Calculated properties

Within r2SCAN with spin–orbit coupling, NaBaSc(BO<sub>3</sub>)<sub>2</sub> (R-3, #148) is found to have a valence-band spin splitting Δ<sub>v</sub> of 0.00 meV, a linear spin-splitting coefficient for holes of 0.00 eV Å, a spin-orbit-induced spin splitting in the conduction band of 0.00 meV and a conduction-band spin-splitting coefficient α of 0.00 eV Å. Sc4Co2CuZn (R-3m) was studied in DFT (r2SCAN), where its 3d-projected electron count per Zn site in the occupied bands equals 9.9 and its centre of gravity of the occupied Zn 3d states with respect to the Fermi energy equals -7.27 eV.